Task: estimate the AM05 result for FeNiO6Sr2 (P4/mmm) (shear strain of +3.38% between the [001] and [100] directions).
Answer: density of states N(E) averaged over approximately EF ± 0.2 eV 0.602 states/eV per atom and largest atomic spin magnetic moment 2.593 μB

Task: estimate the PW91 result for GaBP2 (P3m1) (+1% biaxial strain in the (0001) plane).
Answer: total energy per atom referenced to zero strain 2.274 meV atom⁻¹ and direction-averaged in-plane stress σip (positive for tension) 2.261 GPa

Task: estimate the LAK result for hcp Ir (-1% biaxial strain parallel to (0001)).
Answer: calculated bandgap energy 0.00 eV
Experimentally, unstrained Ir (phase not stated) has a band gap of 0 eV (metallic, no gap).

Task: estimate the HSE06@PBE result for O6TeW (R-3) (+3% biaxial strain parallel to (0001)).
Answer: calculated Eg (direct) 3.071 eV

Task: estimate the PBE+U result for an ultrathin sheet of NiO (remark: doubtful: the run may have ended in a false, metastable or unconverged electronic or spin state).
Answer: magnetic moment per atom 0.60 μB per atom

Task: estimate the DFT-r2SCAN result for CsBe3MnF9 (P-6c2).
Answer: magnetic moment per atom 0.36 μB per atom

Q: What does MS2 give for Co8CuNbTi2 (Pmm2) (+2% biaxial strain parallel to (001))?
A: The density of states N(E) averaged over approximately EF ± 0.4 eV is 1.285 states/eV per atom.

Task: estimate the GFN1-xTB (tight binding) result for Al2AsP (R3m) (-0.75% biaxial strain parallel to (0001)).
Answer: total energy per atom referenced to zero strain 1.132 meV atom⁻¹ and direction-averaged in-plane stress σip (positive for tension) -1.142 GPa

Q: What does DFT-PBEsol give for CaCdPtSn (Amm2) (+1.5% biaxial strain parallel to (010))?
A: The lattice parameter along the a axis is 7.884 Å, the b is 4.313 Å, the c-axis lattice parameter is 10.48 Å, the theoretical density is 8.691 g/cm³, the mean nearest-neighbour distance is 2.814 Å and the smallest first-neighbour distance of tin is 2.719 Å.

Q: What does r²SCAN+rVV10 give for AlB2N3 (C2/m) (at 0.5 GPa)?
A: The lattice parameter along the a axis is 13.42 Å, the b is 2.650 Å, the c-axis lattice parameter is 8.284 Å, the theoretical density is 2.467 g/cm³, the mean nearest-neighbour distance is 1.492 Å and the smallest first-neighbour distance of nitrogen is 1.418 Å.

Q: What does DFT-PBE give for CaMg4Y (P-6m2) (+0.8% biaxial strain parallel to (0001)) (remark: doubtful: it includes the strain energy of another functional's geometry)?
A: The total energy per atom referenced to zero strain is -0.999 meV atom⁻¹.

Q: What does DFT-PBE give for N2Se2VW (P4/mmm) ((001) biaxial strain, ε∥ = +3%, ε⊥ = 0) (remark: doubtful: the average over energy may be far from the value at the Fermi level itself, and can even change the other way)?
A: The density of states N(E) averaged over approximately EF ± 0.2 eV is 0.585 states/eV per atom and the spin polarization P close to the Fermi level is 16.64 %.